Calculations on an O atom (bonded to 1 In, 1 Ga and 1 Zn; 2.93 Å from the defect) at an O vacancy (charge 0; the missing O was bonded to 1 In, 2 Ga and 1 Zn; nearest metals In at 1.6 Å, Zn at 2.0 Å, Ga at 2.3 Å, Ga at 2.5 Å and Ga at 2.8 Å) in amorphous InGaZnO4 (a-InGaZnO4) with HSE06 on r²SCAN geometries (remark: such values missed their lab check; a learned potential made the glass) yield a quadrupole coupling C_Q of ¹⁷O of 4.86 MHz.
Calculations on an O atom (bonded to 2 In, 1 Ga and 1 Zn at 2.05 to 2.24 Å) in a-In–Ga–Zn–O with cation ratio In:Ga:Zn = 2:2:1 (defect-free, quenched sample 2) with LAK on r²SCAN geometries (remark: such values missed their lab check; a learned potential made the glass) yield a quadrupole coupling C_Q of ¹⁷O of -2.97 MHz.
Calculations on an O atom (bonded to 3 In and 1 Zn; 2.79 Å from the defect) at interstitial H (charge +1; as a hydroxyl; nearest metals Zn at 2.4 Å, In at 2.6 Å, Zn at 2.6 Å, Ga at 2.7 Å and In at 2.8 Å) in a-In–Ga–Zn–O with cation ratio In:Ga:Zn = 2:1:1 with LAK on r²SCAN geometries (remark: such values missed their lab check; a learned potential made the glass; includes a lasting rearrangement of the glass) yield a quadrupole coupling C_Q of ¹⁷O of 1.52 MHz.
Calculations on an O atom (bonded to 2 In and 1 Ga; 2.89 Å from the defect) at an O vacancy holding one H (charge +1; as H on metal; the missing O was bonded to 2 In, 1 Ga and 1 Zn; nearest metals Ga at 1.9 Å, Zn at 2.5 Å, In at 2.7 Å, In at 3.1 Å and In at 3.6 Å) in amorphous In-Ga-Zn oxide (In:Ga:Zn = 3:2:1) with r²SCAN (remark: such values missed their lab check; a learned potential made the glass) yield a quadrupole coupling C_Q of ¹⁷O of 5.08 MHz and a field-gradient asymmetry η of 0.60.
Calculations on an O atom (bonded to 3 In; 2.47 Å from the defect) at an O vacancy (charge 0; the missing O was bonded to 4 In; nearest metals In at 1.6 Å, In at 1.8 Å, In at 2.2 Å, In at 2.5 Å and In at 3.6 Å) in amorphous In2O3 (a-In2O3) with HSE06 on r²SCAN geometries (remark: such values missed their lab check; a learned potential made the glass) yield a quadrupole coupling C_Q of ¹⁷O of 6.38 MHz.
With r²SCAN, we obtain for an O atom (bonded to 1 In, 1 Ga and 1 Zn at 1.83 to 2.11 Å) in a-In–Ga–Zn–O with cation ratio In:Ga:Zn = 1:1:2 (defect-free, quenched sample 5) (remark: such values missed their lab check; a learned potential made the glass) a quadrupole coupling C_Q of ¹⁷O of 4.41 MHz and a field-gradient asymmetry η of 0.33.
Calculations on an O atom (bonded to 2 In and 1 Zn at 1.96 to 2.34 Å) in a-In–Ga–Zn–O with cation ratio In:Ga:Zn = 3:1:2 (defect-free, quenched sample 3) with r²SCAN with semicore states (remark: such values missed their lab check; a learned potential made the glass; the sign means little, as η is near 1) yield a quadrupole coupling C_Q of ¹⁷O of -4.73 MHz.
With HSE06 on r²SCAN geometries, we obtain for an O atom (bonded to 1 In and 2 Ga at 1.84 to 2.08 Å) in amorphous In-Ga-O with In:Ga = 1:1 (defect-free, quenched sample 1) (remark: such values missed their lab check; a learned potential made the glass) a quadrupole coupling C_Q of ¹⁷O of 5.72 MHz.
Calculations on an O atom (bonded to 1 In, 1 Ga and 2 Zn at 1.83 to 2.26 Å) in a-In–Ga–Zn–O with cation ratio In:Ga:Zn = 2:1:2 (defect-free, quenched sample 2) with HSE06 on r²SCAN geometries (remark: such values missed their lab check; a learned potential made the glass) yield a quadrupole coupling C_Q of ¹⁷O of -1.45 MHz.
Calculations on an O atom (of a hydroxyl; neighbours Zn at 2.07 Å (which has 4 O), Zn at 2.08 Å (4 O), In at 2.30 Å (5 O); H at 0.973 Å; 0.97 Å from the defect) at an O vacancy holding two H (charge +2; as one H on metal and a hydroxyl; the missing O was bonded to 3 In; nearest metals In at 2.1 Å, In at 2.2 Å, In at 2.9 Å, Zn at 3.5 Å and In at 3.6 Å) in amorphous In-Zn-O with In:Zn = 1:5 with LAK on r²SCAN geometries (remark: such values missed their lab check; a learned potential made the glass) yield a quadrupole coupling C_Q of ¹⁷O of -5.66 MHz and a field-gradient asymmetry η of 0.34.
Calculations on an O atom (bonded to 3 Ga; 3.15 Å from the defect) at an O vacancy (charge +2; the missing O was bonded to 3 Ga; nearest metals Ga at 2.4 Å, Ga at 2.5 Å, Ga at 2.6 Å, Ga at 3.5 Å and Ga at 3.5 Å) in amorphous Ga2O3 (a-Ga2O3) with LAK on r²SCAN geometries (remark: such values missed their lab check; a learned potential made the glass; includes a lasting rearrangement of the glass) yield a quadrupole coupling C_Q of ¹⁷O of 5.87 MHz.
Calculations on an O atom (bonded to 2 In and 1 Ga at 1.81 to 2.14 Å) in amorphous In-Ga-O with In:Ga = 2:1 (defect-free, quenched sample 2) with r²SCAN with semicore states (remark: such values missed their lab check; a learned potential made the glass) yield a quadrupole coupling C_Q of ¹⁷O of 5.84 MHz.
With r²SCAN, we obtain for an O atom (bonded to 3 In; to 4 In without the defect; 1.87 Å from the defect) at an O vacancy (charge +2; the missing O was bonded to 2 In and 1 Ga; nearest metals In at 2.1 Å, In at 2.2 Å, Ga at 2.2 Å, In at 3.2 Å and In at 3.9 Å) in a-In–Ga–Zn–O with cation ratio In:Ga:Zn = 4:1:1 (remark: such values missed their lab check; a learned potential made the glass) a quadrupole coupling C_Q of ¹⁷O of 6.30 MHz and a field-gradient asymmetry η of 0.41.
Calculations on an O atom (bonded to 1 In and 3 Zn; 2.95 Å from the defect) at an O vacancy holding one H (charge +1; as H on metal; the missing O was bonded to 1 In and 3 Zn; nearest metals In at 1.9 Å, Zn at 2.0 Å, Zn at 2.0 Å, Zn at 2.3 Å and Zn at 3.4 Å) in amorphous In-Zn-O with In:Zn = 1:3 with r²SCAN (remark: such values missed their lab check; a learned potential made the glass; includes a lasting rearrangement of the glass) yield a quadrupole coupling C_Q of ¹⁷O of 2.64 MHz and a field-gradient asymmetry η of 0.66.
With LAK on r²SCAN geometries, we obtain for an O atom (bonded to 3 In and 1 Zn; 3.15 Å from the defect) at an O vacancy holding one H (charge +1; as H on metal; the missing O was bonded to 1 In and 3 Zn; nearest metals Zn at 1.8 Å, In at 2.1 Å, Zn at 2.4 Å, Zn at 2.4 Å and In at 3.6 Å) in a-In–Ga–Zn–O with cation ratio In:Ga:Zn = 5:1:6 (remark: such values missed their lab check; a learned potential made the glass) a quadrupole coupling C_Q of ¹⁷O of 2.43 MHz.
Calculations on an O atom (bonded to 4 In at 2.07 to 2.28 Å) in amorphous In-Zn-O with In:Zn = 5:1 (defect-free, quenched sample 2) with HSE06 on r²SCAN geometries (remark: such values missed their lab check; a learned potential made the glass) yield a quadrupole coupling C_Q of ¹⁷O of 4.11 MHz.
Calculations on an O atom (bonded to 3 In and 1 Ga at 2.10 to 2.20 Å) in amorphous In-Ga oxide (In:Ga = 3:1) (defect-free, quenched sample 4) with r²SCAN (remark: such values missed their lab check; a learned potential made the glass) yield a quadrupole coupling C_Q of ¹⁷O of 2.32 MHz and a field-gradient asymmetry η of 0.39.
With LAK on r²SCAN geometries, we obtain for an O atom (bonded to 3 In at 2.05 to 2.08 Å) in amorphous In-Zn oxide (In:Zn = 1:1) (defect-free, quenched sample 2) (remark: such values missed their lab check; a learned potential made the glass) a quadrupole coupling C_Q of ¹⁷O of 4.32 MHz.
Calculations on an O atom (bonded to 1 In and 2 Ga; 3.06 Å from the defect) at an O vacancy holding one H (charge +1; as H on metal; the missing O was bonded to 1 In, 2 Ga and 1 Zn; nearest metals Zn at 1.9 Å, In at 2.0 Å, Ga at 2.4 Å, Ga at 2.9 Å and Ga at 3.2 Å) in amorphous In-Ga-Zn oxide (In:Ga:Zn = 1:2:1) with r²SCAN (remark: such values missed their lab check; a learned potential made the glass; includes a lasting rearrangement of the glass) yield a quadrupole coupling C_Q of ¹⁷O of 5.78 MHz and a field-gradient asymmetry η of 0.28.
With HSE06 on r²SCAN geometries, we obtain for an O atom (bonded to 1 In, 1 Ga and 1 Zn; 2.93 Å from the defect) at an O vacancy holding one H (charge +1; as H on metal; the missing O was bonded to 2 In, 1 Ga and 1 Zn; nearest metals In at 2.1 Å, In at 2.3 Å, Ga at 2.3 Å, Zn at 3.0 Å and Zn at 3.4 Å) in a-In–Ga–Zn–O with cation ratio In:Ga:Zn = 2:1:3 (remark: such values missed their lab check; a learned potential made the glass) a quadrupole coupling C_Q of ¹⁷O of -2.36 MHz.
Calculations on an O atom (bonded to 3 Ga at 1.87 to 1.97 Å) in amorphous Ga-Zn-O with Ga:Zn = 5:1 (defect-free, quenched sample 2) with r²SCAN (remark: such values missed their lab check; a learned potential made the glass) yield a quadrupole coupling C_Q of ¹⁷O of 6.31 MHz and a field-gradient asymmetry η of 0.34.
With r²SCAN with semicore states, we obtain for an O atom (bonded to 2 Ga and 2 Zn at 1.85 to 2.13 Å) in a-In–Ga–Zn–O with cation ratio In:Ga:Zn = 1:3:6 (defect-free, quenched sample 1) (remark: such values missed their lab check; a learned potential made the glass) a quadrupole coupling C_Q of ¹⁷O of -3.64 MHz.
With HSE06 on r²SCAN geometries, we obtain for an O atom (bonded to 1 In and 2 Ga; 2.56 Å from the defect) at an O vacancy holding two H (charge 0; as two H on metals; the missing O was bonded to 1 In and 3 Ga; nearest metals Ga at 2.1 Å, Ga at 2.1 Å, In at 2.3 Å, Ga at 2.8 Å and In at 3.5 Å) in amorphous In-Ga-O with In:Ga = 1:5 (remark: such values missed their lab check; a learned potential made the glass) a quadrupole coupling C_Q of ¹⁷O of 5.56 MHz.